{"compound": "PtY6As2Se3", "space_group": "No. 12", "method": "r2SCAN", "occupied As 4p band center relative to the Fermi level [eV]": -3.10, "n(Se 4p) per atom summed over filled states": 4.7, "occupied Se 4p band center relative to the Fermi level [eV]": -4.59}